## Ba3MnSn2O9 (P-3m1, trigonal)
r2SCAN+U results
closest Mn–O contact distance: 1.95 Å
closest Sn–O contact distance: 2.05 Å
closest Ba–O contact distance: 2.84 Å

## Cs2TlScBr6 (R-3, rhombohedral)
r2SCAN+rVV10 results
effective mass of electrons in the (001) plane: 2.9 m_0
c-axis electron effective mass: 4.4 m_0

## Heusler HoAu2In
r²SCAN results
average Ho Bader charge: 1.70 e
average Au Bader charge: -1.07 e
average In Bader charge: 0.44 e

## Y4AgTeSe2 (P2/m, monoclinic)
r2SCAN+rVV10 results
average volume per atom: 26 Å³/atom